First-principles data

## fivefold site of GaF₃(011̄2), ligand transfer F* + AlCl3 → Cl* + AlFCl2, which hands Cl to a top Ga atom (originally bonded to 5 F), 2.01 nm^2 surface supercell
HSE06-D3(BJ)//r²SCAN+rVV10 results
remark: not checked against measurements; the ligand ends on another atom
reaction energy (from the separated reactants to the separated products): -0.47 eV

## the reaction Ti(CH3)Cl3* → TiCl3* + CH3* on Al-terminated Al3Ti(110)
optB88-vdW//rev-vdW-DF2 results
remark: this method puts whole depositions too far uphill
reaction energy (each species adsorbed separately): 0.35 eV